Simulation summary

Task: estimate the r2SCAN+U result for Sr3ZnNiO6 in R-3c, #167 (at T = 300 K).
Answer: lattice thermal conductivity (a) 4.1 W/(m K), lattice thermal conductivity (b) 4.1 W/(m K) and lattice thermal conductivity (c) 5.6 W/(m K)

Task: estimate the DFT (r2SCAN) result for Mg3MoN4 in Pmn21, #31 (at T = 600 K).
Answer: lattice thermal conductivity (a) 19 W/(m K), lattice thermal conductivity (b) 15 W/(m K) and lattice thermal conductivity (c) 20 W/(m K)

Q: What does r2SCAN+rVV10 give for Sr3Ga2As4 in C2/c, #15 (at T = 300 K)?
A: The lattice thermal conductivity is 1.8 W/(m K), the isotopically pure lattice thermal conductivity is 1.8 W/(m K), the lattice thermal conductivity in 100 nm grains is 1.3 W/(m K), the lattice thermal diffusivity is 1.2 mm²/s, the isochoric heat capacity is 1.49 MJ/(m³ K) and the heat capacity weighted anharmonic linewidth percent of frequency is 1.7.

Task: estimate the DFT (r2SCAN) result for SmMoO4Cl in C2/m, #12 (at T = 300 K).
Answer: lattice thermal conductivity 1.9 W/(m K), isotopically pure lattice thermal conductivity 1.9 W/(m K), lattice thermal conductivity in 100 nm grains 1.6 W/(m K), lattice thermal diffusivity 1.1 mm²/s, isochoric heat capacity 1.81 MJ/(m³ K) and heat capacity weighted anharmonic linewidth percent of frequency 4.3

Task: estimate the DFT (r2SCAN) result for La5O2NS4 in C2/m, #12 (at T = 600 K).
Answer: lattice thermal conductivity (a) 1.5 W/(m K), lattice thermal conductivity (b) 2.2 W/(m K) and lattice thermal conductivity (c) 1.1 W/(m K)

Q: What does DFT (r2SCAN) give for Sr3ScIrO6 in R-3c, #167 (at T = 600 K)?
A: The lattice thermal conductivity (a) is 2.5 W/(m K), the lattice thermal conductivity (b) is 2.5 W/(m K) and the lattice thermal conductivity (c) is 4.6 W/(m K).

Task: estimate the r2SCAN+U result for SrMnSi2O6 in C2/c (at 300 K).
Answer: lattice thermal conductivity (a) 4.0 W/(m K), lattice thermal conductivity (b) 3.3 W/(m K) and lattice thermal conductivity (c) 5.7 W/(m K)

Q: What does DFT (r2SCAN) give for Cu2AlBSe4 in I-4, #82 (at T = 300 K)?
A: The lattice thermal conductivity is 5.0 W/(m K), the isotopically pure lattice thermal conductivity is 5.1 W/(m K), the lattice thermal conductivity in 100 nm grains is 2.4 W/(m K), the lattice thermal diffusivity is 2.6 mm²/s, the isochoric heat capacity is 1.91 MJ/(m³ K) and the heat capacity weighted anharmonic linewidth percent of frequency is 1.9.

Task: estimate the DFT (r2SCAN) result for SrSnSiO5 in C2/c, #15 (at T = 600 K).
Answer: lattice thermal conductivity (a) 1.6 W/(m K), lattice thermal conductivity (b) 1.6 W/(m K) and lattice thermal conductivity (c) 1.5 W/(m K)

Task: estimate the DFT (r2SCAN) result for BiPt3O8 in P63mc (at 300 K) (remark: metallic, and in good metals electrons carry most of the heat; the lattice part leaves out scattering by electrons, so may be too high).
Answer: lattice thermal conductivity (a) 20 W/(m K), lattice thermal conductivity (b) 20 W/(m K) and lattice thermal conductivity (c) 5.3 W/(m K)

Q: What does DFT (r2SCAN) give for Y2WO6 in P2/c, #13 (at T = 300 K)?
A: The lattice thermal conductivity is 4.7 W/(m K), the isotopically pure lattice thermal conductivity is 4.7 W/(m K), the lattice thermal conductivity in 100 nm grains is 3.2 W/(m K), the lattice thermal diffusivity is 1.9 mm²/s, the isochoric heat capacity is 2.53 MJ/(m³ K) and the heat capacity weighted anharmonic linewidth percent of frequency is 1.9.

Task: estimate the r2SCAN+U result for LiFeP2O7 in P21, #4 (at T = 600 K).
Answer: lattice thermal conductivity (a) 2.4 W/(m K), lattice thermal conductivity (b) 2.0 W/(m K) and lattice thermal conductivity (c) 2.3 W/(m K)